Calculated properties

r2SCAN+rVV10 gives a C atom (in CH3; bonded to 3 H, and to Al and 2 Ru of the surface; one of 2 alike) of reacted InMe3 (split into CH3In (on Al and Ru) and 2 × CH3 (on Al and Ru)) on clean RuAl(110) (coverage 1.00 per nm²) (remark: other products may be lower) a minimum bond distance r<sub>min</sub>(C–H) of 1.10 Å, a maximum bond distance r<sub>max</sub>(C–H) of 1.13 Å, an adsorbate–substrate bond distance d(C–Al) of 2.25 Å, a minimum C–Ru bond distance to the substrate of 2.27 Å, a maximum C–Ru bond distance to the substrate of 2.31 Å and a z − z(top heavy atom of the adsorbate-free surface) of 1.7 Å.

PBEsol + Boltzmann transport predicts that H/NiAl(110), CsCl-type substrate, H coverage of 7.5 atoms/nm² after random deposition and anneal (mean of 2 samples, 93 Å² surface cell) (remark: the same calculation in r2SCAN missed its lab check on pure metals; the samples are probably one ordered structure) has a non-specularity 1 − p of electron scattering (0 if specular) of 0.751, a (ρ<sub>film</sub> − ρ<sub>0</sub>)·t/2 for a thick film with two identical surfaces, averaged over current directions of 10.34 μΩ cm nm, a resistivity size-effect coefficient per surface, Δρ × t, thick-film limit, transport along [001] of 7.85 μΩ cm nm and a resistivity size-effect coefficient per surface, Δρ × t, thick-film limit, transport along [1-10] of 12.84 μΩ cm nm.

HSE06 + transition-state theory with a kT/h prefactor predicts that regular network O atom close to the interface of amorphous HfO<sub>2</sub> on amorphous In<sub>2</sub>O<sub>3</sub> (0.3 Å into the amorphous In2O3 from interface 2, total charge +1, reaction: O-H → H on another O, sought towards the channel's middle) (remark: one path at one site in one model; not checked against measurements) has a base-10 logarithm of the zero-point-corrected forward rate in s⁻¹ at 125 °C of 9.5, a base-10 logarithm of the zero-point-corrected forward rate in s⁻¹ at 400 °C of 11.1, a log10 k_−1 (k_−1 in s⁻¹, reverse step, ZPE-corrected) at 125 °C of 7.1 and a log10 k_−1 (k_−1 in s⁻¹, reverse step, ZPE-corrected) at 400 °C of 9.7.

r2SCAN meta-GGA predicts that Si (Fd-3m) with As on 1.85% of the Si sites (9.2×10²⁰ cm⁻³) (periodic array of neutral dopants, at the undoped r2SCAN lattice, no spin-orbit coupling) (remark: the same calculation in HSE06 missed its lab check) has a calculated change in E<sub>g</sub> on adding as many electrons to the undoped host in jellium of -0.010 eV, a m*<sub>e</sub>,opt of the undoped host at matched carrier density with jellium compensation of 0.363 m_0 and an intraband plasma frequency of the pure host at equal electron doping with a homogeneous neutralizing background of 1.87 eV.

harmonic transition-state theory on optB88-vdW//rev-vdW-DF2 gives the reaction HCOOH* → HCO* + OH* on Ru(10-15) precovered with 0.6 cymene per nm² (1.69 nm² cell, cymene: p-cymene) (remark: the same calculation in rev-vdW-DF2 missed its lab check on clean surfaces' barriers; the search may have missed a lower arrangement of the layer) a lg(k<sub>rev</sub>/s⁻¹) at 300 °C, site-normalised, unit coverages of 1.4.

CCSD(T)//ωB97X-D3(BJ) gives the gas-phase ion-pair formation e⁻ + Mo(O)MeCl → MoMeCl⁺ + O⁻ + e⁻ (remark: not checked against measurements; some of this molecule's thresholds have a large triples correction) a thermochemical reaction threshold ΔE(0 K) of 13.51 eV.

r2SCAN meta-GGA gives a Ga atom (bonded to 5 O at 1.84 to 2.10 Å) in amorphous In-Ga-Zn oxide (In:Ga:Zn = 2:3:1) (defect-free, quenched sample 2) (remark: such values missed their lab check; a learned potential made the glass) a NQCC C_Q for Ga-71 of -22.7 MHz and a η (EFG) of 0.61.

transition-state theory with Eckart tunneling on ωB97M-V//ωB97X-D3(BJ) gives the gas-phase oxidative addition of NH<sub>3</sub> to Ir(CH<sub>2</sub>CHCH<sub>2</sub>)(CO)<sub>2</sub> to form IrH(CH<sub>2</sub>CHCH<sub>2</sub>)(NH<sub>2</sub>)(CO)<sub>2</sub> (remark: this method missed its lab check on rates; may be far slower at low pressure) a log₁₀ of the second-order rate constant (cm³ molecule⁻¹ s⁻¹) in the infinite-pressure limit at 100 °C of -32.8, a log₁₀ of the second-order rate constant (cm³ molecule⁻¹ s⁻¹) in the infinite-pressure limit at 200 °C of -28.8, a log₁₀ of the second-order rate constant (cm³ molecule⁻¹ s⁻¹) in the infinite-pressure limit at 300 °C of -26.1 and a log₁₀ of the second-order rate constant (cm³ molecule⁻¹ s⁻¹) in the infinite-pressure limit at 400 °C of -24.1.

rev-vdW-DF2 gives Zn(C<sub>2</sub>H<sub>5</sub>)(acac)* on Mo(110) (acac: acetylacetonate) (remark: this method missed its lab check on binding energies; some starts fell apart, so it may be short-lived) a harmonic Gibbs free energy of adsorption at 10 Pa and 200 °C of -2.05 eV, a harmonic Gibbs free energy of adsorption at 10 Pa and 300 °C of -1.73 eV and a harmonic Gibbs free energy of adsorption at 10 Pa and 400 °C of -1.41 eV.

HSE06 on r2SCAN geometries gives an In atom (bonded to 6 O at 2.05 to 2.31 Å) in a-InGaO (In:Ga = 3:1) (defect-free, quenched sample 1) (remark: such values missed their lab check, which had only other elements; a learned potential made the glass) a ¹¹⁵In quadrupolar coupling constant C_Q of -256 MHz.

r2SCAN on HSE06 geometries gives a N dopant on an O site in monoclinic HfO<sub>2</sub> (P2<sub>1</sub>/c, #14) (charge 0, spin 1/2, on the O site with 3 Hf at a mean 2.08 Å, about C1 symmetry) (remark: this charge is never the stable one) a net spin magnetization summed over all Hf sites of -0.01 electrons, a net spin magnetization summed over all N sites of 0.82 electrons and a net spin magnetization summed over all O sites of 0.18 electrons.

r2SCAN meta-GGA gives O_i at the Σ3(111)[1-10] STGB in bcc W (one O atom per 0.17 nm² of boundary, pulled along its normal at 0 K with the lateral lattice held, 30-site bicrystal 4.5 Å across at its narrowest with boundaries 14 Å apart, strain counted from the clean bicrystal's length, tension positive) (remark: not fully relaxed) a σ<sub>nn</sub>(ε = 8.25%) of 13.4 GPa.

r2SCAN+rVV10 gives an unsupported 6-cation-layer ZrO<sub>2</sub> (001) slab cleaved from the tetragonal P42/nmc phase (indexed on a 3.6 × 3.6 × 5.2 Å cell, at -3% biaxial strain, bare) (remark: not checked against measurements) a surface energy per unit area (mean of both faces, relative to the equally strained crystal) of 1.58 J/m², an energy with respect to strain-free monoclinic bulk (P21/c) of 576.5 meV per cation, an energy of the equally strained parent crystal relative to the unstrained bulk monoclinic (P21/c) phase of 177.3 meV per cation and a magnitude of the vacuum-level offset between the two faces of 0.00 eV.

a mean-field microkinetic model on optB88-vdW//rev-vdW-DF2 (worse than guessing on published processes) predicts that thermal ALD of Ir on Ir(111) from Ir(acac)3, then N2O (doses: 10 Pa for 2 s then 100 Pa for 10 s, with 5 s purges, acac: acetylacetonate) (remark: this model missed its lab check; the model has no sink for the precursor's carbon, so any that stays limits growth; no growth of Ir, with solid C favoured; that may be false, as this functional puts deposition too far uphill) has a net Ir deposition per ALD cycle at 100 °C of 0.00 atoms/nm².

r2SCAN ΔSCF predicts that an O atom (bonded to 1 Al at 1.84 Å and 2 Hf at 2.01 to 2.15 Å; bonded to the added Al; 4.4 Å into the amorphous HfO2 from the electrode's outer plane) at Al on N's site (2.6 Å into the amorphous HfO2 from the electrode's outer plane) in a stack of amorphous HfO<sub>2</sub> sandwiched between TiN(001) electrodes (remark: atoms' shifts narrowly missed their lab check; one small model of the interface; the stack has a lower, rebuilt form; includes a wider rearrangement of the stack; atoms move off their sites) has a ΔBE (O 1s, same atom, with defect minus without) of 1.22 eV.

ωB97X-D3(BJ) predicts that the product complex of the gas-phase silylation NbF5 + SiHCl3 → Nb(SiCl3)F4 + HF (singlet) has a molar entropy at 298 K and 1 bar referenced to the isolated reactants of -143.9 J/(mol K) and a sum of Hirshfeld charges on the atoms of the first reactant of -0.09 e.

ωB97M-V//ωB97X-D3(BJ) predicts that the SiHCl<sub>2</sub>⁻ + F dissociation channel of electron attachment to an isolated SiHFCl<sub>2</sub> molecule (remark: not checked against measurements) has a thermochemical reaction threshold ΔE(0 K) of 4.24 eV.

HSE06 on r2SCAN+rVV10 geometries predicts that antipolar orthorhombic (Pbca) Hf0.25Zr0.75O2 with uncompensated vacancies on 1.56% of the O sites (stress-free, one quasi-random Zr24Hf8O63 cell) (remark: not checked against measurements) has an energy referenced to the polar Pca21 structure of -10.2 meV per formula unit.

ωB97M-V//r2SCAN+rVV10 gives the reaction Al* + 3 F* + Si(CH3)3(OCH3)(g) → Al vacancy + AlF2(OCH3)(g) + SiF(CH3)3(g) at a top Al atom (originally bonded to 2 O and 2 F) on amorphous Al2O3 with 7.2 F per nm² (1.11 nm² cell) (remark: r2SCAN+rVV10 missed its lab check on which materials etch; one patch of a glass that a learned potential made; the surface is metastable, as it has a lower form) an overall energy of reaction per atom etched of 3.10 eV.

transition-state theory on optB88-vdW//r2SCAN+rVV10 predicts that the reaction O-H* + Mo(cht)(CO)3 → O-Mo(CO)3(cht·H)* (Mo(cht)(CO)3 = tricarbonyl(cycloheptatriene)molybdenum) on TiN(111) capped by 1 ML O in the next-layer N positions, with one in three O bearing H (0.93 nm² cell, gas at 10 Pa) (remark: r2SCAN+rVV10 missed its lab check on sticking probabilities; a higher saddle may lie on the way; a lower path may exist; a structure isn't fully relaxed; crowded by its periodic images; the product can fall back, so it assumes a further step that takes 1 s; with estimated vibrations) has a common logarithm of the net per-site reaction rate in s⁻¹ at 150 °C, competition from other reactions ignored of -4.5, a common logarithm of the net per-site reaction rate in s⁻¹ at 250 °C, competition from other reactions ignored of -6.3, a common logarithm of the net per-site reaction rate in s⁻¹ at 350 °C, competition from other reactions ignored of -7.6 and a common logarithm of the net per-site reaction rate in s⁻¹ at 450 °C, competition from other reactions ignored of -8.5.

r2SCAN on r2SCAN+rVV10 geometries gives a Hf atom (in Cl3Hf; bonded to 3 Cl, and to Si of the surface) of the adsorbed product of the step Si-H* + HfCl4 → Si-HfCl3* + HCl on H-terminated Si<sub>0.5</sub>Ge<sub>0.5</sub>(100)-(2×1) (one H per dimer atom) (coverage 0.82 per nm²) (remark: one random arrangement of the alloy; the product may have lower forms; less sure, as electrons probably drifted into a level that the hole pulls down) a Bader charge of Hf with the core hole (hole charge included) of 1.81 e and an extra electrons in the adsorbate's Bader volumes with the core hole relative to the ground state (overestimate of charge transfer) of 0.77.

ωB97M-V//ωB97X-D3(BJ) predicts that the gas-phase dissociation TiF3(OH)⁻ → TiF2(OH) + F⁻ (remark: not checked against measurements) has an energy of dissociation at 0 K of 3.62 eV.

HISS + transition-state theory with a kT/h prefactor predicts that a three-Ga-backed N dangling-bond trap near the Al<sub>2</sub>O<sub>3</sub>-on-GaN(0001) interface (1.1 Å into the GaN from interface 2, the N face, (000-1), of GaN against Al2O3, total charge +1, reaction: among the atoms of N-H + H on an anion, a step that breaks N-H and O-H and forms N-H, Al-O and O-H) (remark: one path at one site in one model; a more direct path may be much lower; not checked against measurements) has a log10 k_−1 (k_−1 in s⁻¹, reverse step, ZPE-corrected) at 125 °C of -9.1 and a log10 k_−1 (k_−1 in s⁻¹, reverse step, ZPE-corrected) at 400 °C of 0.1.

HSE06 hybrid DFT gives a vacancy on the In sublattice in CuAu-I ordered InGaAs<sub>2</sub> (P-4m2, #115) (an ordered alloy, in its lowest form at each charge) (remark: not checked against measurements) a lowest eigenvalue of the elastic dipole tensor in charge state 0 (positive for lattice expansion) of -9.2 eV, a middle principal value of the elastic dipole tensor P<sub>ij</sub> at q = 0 (positive = expands the crystal) of -8.3 eV and a largest eigenvalue of the defect force-dipole tensor at charge 0 (positive when the defect expands the lattice) of -2.8 eV.